DFT results

Ag3TiTe4 [Cmmm] was studied in r2SCAN+rVV10, where its shear modulus of elasticity equals 17 GPa and its Young's modulus E equals 46 GPa.

Within r²SCAN, Ga<sub>3</sub>Ni<sub>4</sub>Si [R3, #146] is found to have a shear modulus of elasticity of 81 GPa and a Young's modulus E of 211 GPa.

Within r²SCAN, Ta<sub>8</sub>SrO<sub>14</sub> [Pbam, #55] is found to have a shear modulus of elasticity of 119 GPa and a Young's modulus E of 298 GPa.

CdBeSi<sub>2</sub>P<sub>4</sub> [I-4, #82] was studied in r2SCAN+rVV10, where its shear modulus of elasticity equals 55 GPa and its Young's modulus E equals 139 GPa.

Within r2SCAN+U, La3CuO6 [P2/m] is found to have a shear modulus of elasticity of 53 GPa and a Young's modulus E of 141 GPa.

Na3Co3MnO8 [R-3m] was studied in r2SCAN+U, where its shear modulus of elasticity equals 84 GPa and its Young's modulus E equals 208 GPa.

Au<sub>3</sub>Pd<sub>2</sub>Sr<sub>3</sub> [Cmcm, #63] was studied in r²SCAN, where its shear modulus of elasticity equals 17 GPa and its Young's modulus E equals 46 GPa.

Within r²SCAN, SnIrSrH<sub>2</sub> [P6<sub>3</sub>/mmc, #194] is found to have a shear modulus of elasticity of 38 GPa and a Young's modulus E of 97 GPa.

Ag<sub>2</sub>CaGeSe<sub>4</sub> [I222, #23] was studied in r2SCAN+rVV10, where its shear modulus of elasticity equals 11 GPa and its Young's modulus E equals 30 GPa.

Within r²SCAN, Fe<sub>8</sub>TaZr<sub>3</sub> [R3m, #160] is found to have a shear modulus of elasticity of 91 GPa and a Young's modulus E of 226 GPa.

Ti<sub>2</sub>Hf<sub>2</sub>N<sub>3</sub> [C2/m, #12] was studied in r²SCAN, where its shear modulus of elasticity equals 138 GPa and its Young's modulus E equals 346 GPa.

Within r2SCAN+rVV10, RhTlTe<sub>2</sub> [R-3m, #166] is found to have a shear modulus of elasticity of 23 GPa and a Young's modulus E of 59 GPa.

Nb<sub>3</sub>Tl<sub>2</sub>Se<sub>6</sub> [R32, #155] was studied in r²SCAN, where its shear modulus of elasticity equals 30 GPa and its Young's modulus E equals 76 GPa.

BiGa2Al(BO3)4 [C2] was studied in r²SCAN, where its shear modulus of elasticity equals 78 GPa and its Young's modulus E equals 207 GPa.

Cu<sub>8</sub>PdSc<sub>3</sub> [R-3m, #166] was studied in r²SCAN, where its shear modulus of elasticity equals 44 GPa and its Young's modulus E equals 119 GPa.

Within r²SCAN, In<sub>3</sub>Y<sub>6</sub>O<sub>2</sub> [I4/mmm, #139] is found to have a shear modulus of elasticity of 33 GPa and a Young's modulus E of 86 GPa.

Bi<sub>2</sub>Rh<sub>3</sub>La<sub>2</sub> [Pmmn, #59] was studied in r2SCAN+rVV10, where its shear modulus of elasticity equals 30 GPa and its Young's modulus E equals 80 GPa.

SnAgSe<sub>2</sub> [R-3m, #166] was studied in r2SCAN+rVV10, where its shear modulus of elasticity equals 30 GPa and its Young's modulus E equals 78 GPa.

Within r2SCAN+U+rVV10, TiCl2F [Immm] is found to have a shear modulus of elasticity of 23 GPa and a Young's modulus E of 56 GPa.

B2 AlSc [Pm-3m, #221] was studied in r²SCAN, where its shear modulus of elasticity equals 47 GPa and its Young's modulus E equals 119 GPa.

WMgSrBaO<sub>6</sub> [F-43m, #216] was studied in r²SCAN, where its shear modulus of elasticity equals 87 GPa and its Young's modulus E equals 217 GPa.

Within r²SCAN, LaRh3Sb2 [C2/m] is found to have a shear modulus of elasticity of 55 GPa and a Young's modulus E of 146 GPa.

BeNaAs [P6<sub>3</sub>/mmc, #194] was studied in r²SCAN, where its shear modulus of elasticity equals 38 GPa and its Young's modulus E equals 89 GPa.

Within r²SCAN, Rh<sub>3</sub>Y<sub>7</sub> [P6<sub>3</sub>mc, #186] is found to have a shear modulus of elasticity of 23 GPa and a Young's modulus E of 60 GPa.

V4GaC3 [P63/mmc] was studied in r²SCAN, where its shear modulus of elasticity equals 174 GPa and its Young's modulus E equals 420 GPa.

Within r²SCAN, HfCuCsTe<sub>3</sub> [Cmcm, #63] is found to have a shear modulus of elasticity of 18 GPa and a Young's modulus E of 44 GPa.

Within r2SCAN+rVV10, Sr2CaRh [Pnma] is found to have a shear modulus of elasticity of 14 GPa and a Young's modulus E of 36 GPa.

Within r2SCAN+rVV10, Cu3In3O8 [P-1] is found to have a shear modulus of elasticity of 51 GPa and a Young's modulus E of 133 GPa.

Within r²SCAN, AlDy<sub>4</sub>S<sub>2</sub> [Cmcm, #63] is found to have a shear modulus of elasticity of 41 GPa and a Young's modulus E of 104 GPa.

Within r²SCAN, NbSi [Cmcm, #63] is found to have a shear modulus of elasticity of 106 GPa and a Young's modulus E of 271 GPa.

Within r²SCAN, Pd3Sn4 [C2/m] is found to have a shear modulus of elasticity of 36 GPa and a Young's modulus E of 97 GPa.

TiGaO<sub>3</sub> [P-31m, #162] was studied in r²SCAN, where its shear modulus of elasticity equals 54 GPa and its Young's modulus E equals 143 GPa.